Simulation summary

At the r²SCAN level, Ni6AlGe in P4/mmm shows an elastic constant C11 of 305 GPa, an elastic constant C12 of 162 GPa, an elastic constant C13 of 160 GPa, an elastic constant C33 of 304 GPa, an elastic constant C44 of 133 GPa and an elastic constant C66 of 136 GPa. According to r²SCAN, YHfZr2P4 in P2/m, no. 10 has an elastic constant C11 of 230 GPa, an elastic constant C12 of 65.7 GPa, an elastic constant C13 of 93.7 GPa, an elastic constant C22 of 228 GPa, an elastic constant C23 of 94.2 GPa and an elastic constant C33 of 201 GPa. At the r²SCAN level, Ag4Zn2Al in Cmmm shows an elastic constant C11 of 110 GPa, an elastic constant C12 of 95.6 GPa, an elastic constant C13 of 78.9 GPa, an elastic constant C22 of 133 GPa, an elastic constant C23 of 72.8 GPa and an elastic constant C33 of 119 GPa. According to r²SCAN, La3Pd4Ag2 in C2/m, no. 12 has an elastic constant C11 of 88.7 GPa, an elastic constant C12 of 87.8 GPa, an elastic constant C13 of 61.0 GPa, an elastic constant C22 of 114 GPa, an elastic constant C23 of 61.1 GPa and an elastic constant C33 of 90.2 GPa. At the r²SCAN level, La3Rh9GeB2 in P-3m1, no. 164 shows an elastic constant C11 of 206 GPa, an elastic constant C12 of 129 GPa, an elastic constant C13 of 148 GPa, an elastic constant C33 of 179 GPa, an elastic constant C44 of 71.6 GPa and an elastic constant C14 of -41.0 GPa. According to r²SCAN, CaLa2Co4Ga2 in C2/m has an elastic constant C44 of 43.7 GPa, an elastic constant C55 of 14.7 GPa, an elastic constant C66 of 12.4 GPa, an elastic constant C15 of 2.0 GPa, an elastic constant C25 of -5.1 GPa and an elastic constant C35 of 8.2 GPa. According to r²SCAN, CaLa2HfP4 in P2/m, no. 10 has an elastic constant C46 of 17.1 GPa. At the r²SCAN level, Au5In2Sn2 in C2/m, no. 12 shows an elastic constant C11 of 123 GPa, an elastic constant C12 of 62.3 GPa, an elastic constant C13 of 75.0 GPa, an elastic constant C22 of 85.2 GPa, an elastic constant C23 of 80.8 GPa and an elastic constant C33 of 158 GPa. At the r²SCAN level, TiNi4Pd in F-43m, no. 216 shows an elastic constant C11 of 330 GPa, an elastic constant C12 of 147 GPa and an elastic constant C44 of 109 GPa. At the r²SCAN level, SrZnF6 in P-1, no. 2 shows an elastic constant C44 of 33.5 GPa, an elastic constant C55 of 29.5 GPa, an elastic constant C66 of 24.5 GPa, an elastic constant C14 of -9.7 GPa, an elastic constant C15 of 6.8 GPa and an elastic constant C16 of 13.5 GPa. At the r²SCAN level, Y2PdSi in Amm2, no. 38 shows an elastic constant C11 of 131 GPa, an elastic constant C12 of 74.3 GPa, an elastic constant C13 of 63.4 GPa, an elastic constant C22 of 120 GPa, an elastic constant C23 of 58.7 GPa and an elastic constant C33 of 136 GPa. At the r2SCAN+rVV10 level, BaCa3Ni2 in C2/m, no. 12 shows an elastic constant C46 of -3.7 GPa. At the r²SCAN level, HfMnSi in Pnma shows an elastic constant C44 of 119 GPa, an elastic constant C55 of 108 GPa and an elastic constant C66 of 133 GPa. At the r2SCAN+rVV10 level, C10H18CdO9 in C2/c shows an elastic constant C44 of 11.6 GPa, an elastic constant C55 of 8.1 GPa, an elastic constant C66 of 4.5 GPa, an elastic constant C15 of -4.1 GPa, an elastic constant C25 of -2.2 GPa and an elastic constant C35 of -3.3 GPa. According to r2SCAN+rVV10, Ba3SrS in Pm-3m, no. 221 has an elastic constant C11 of 31.4 GPa, an elastic constant C12 of 11.6 GPa and an elastic constant C44 of 10.7 GPa. According to r²SCAN, MgZn11Al in C2/m, no. 12 has an elastic constant C46 of -1.3 GPa. At the r²SCAN level, Y5Al4 in C2/m, no. 12 shows an elastic constant C11 of 95.5 GPa, an elastic constant C12 of 46.8 GPa, an elastic constant C13 of 31.9 GPa, an elastic constant C22 of 102 GPa, an elastic constant C23 of 43.9 GPa and an elastic constant C33 of 109 GPa. According to r²SCAN, HfCu2Al5 in I4/mmm, no. 139 has an elastic constant C11 of 228 GPa, an elastic constant C12 of 49.8 GPa, an elastic constant C13 of 91.8 GPa, an elastic constant C33 of 183 GPa, an elastic constant C44 of 100 GPa and an elastic constant C66 of 63.5 GPa. At the r2SCAN+rVV10 level, SiCl2 in Pnma shows an elastic constant C44 of 5.9 GPa, an elastic constant C55 of 2.0 GPa and an elastic constant C66 of 9.5 GPa. At the r²SCAN level, Ba3Pt7In2 in R-3m, no. 166 shows an elastic constant C11 of 156 GPa, an elastic constant C12 of 68.4 GPa, an elastic constant C13 of 77.6 GPa, an elastic constant C33 of 185 GPa, an elastic constant C44 of 38.4 GPa and an elastic constant C14 of 8.7 GPa. According to r2SCAN+rVV10, C11H11FO2 in P2_1, no. 4 has an elastic constant C44 of 5.3 GPa, an elastic constant C55 of 6.4 GPa, an elastic constant C66 of 7.4 GPa, an elastic constant C15 of -0.7 GPa, an elastic constant C25 of 1.2 GPa and an elastic constant C35 of -2.6 GPa. At the r2SCAN+rVV10 level, C6H12ClCuNO5 in Cc, no. 9 shows an elastic constant C11 of 43.7 GPa, an elastic constant C12 of 14.9 GPa, an elastic constant C13 of 22.0 GPa, an elastic constant C22 of 36.8 GPa, an elastic constant C23 of 16.6 GPa and an elastic constant C33 of 45.7 GPa. At the r²SCAN level, BaLaPd10 in Pmmm, no. 47 shows an elastic constant C11 of 199 GPa, an elastic constant C12 of 96.3 GPa, an elastic constant C13 of 91.0 GPa, an elastic constant C22 of 168 GPa, an elastic constant C23 of 94.9 GPa and an elastic constant C33 of 168 GPa. According to r2SCAN+rVV10, CrNb2Se6 in P-1 has an elastic constant C45 of 0.3 GPa, an elastic constant C46 of 0.4 GPa and an elastic constant C56 of 15.3 GPa.